DFT results

| crystal | space group | system | method | result |
|---|---|---|---|---|
| Cs2NaLi2Br5 | P1 | -1.5% uniaxial strain along [100] | PBEsol+D3 | calculated band gap 4.25 eV |
| monoclinic PdNiGe2 | P21/m | - | HSE06 | density of electronic states g(E) within roughly 0.2 eV on either side of the Fermi level 0.263 states/eV per atom |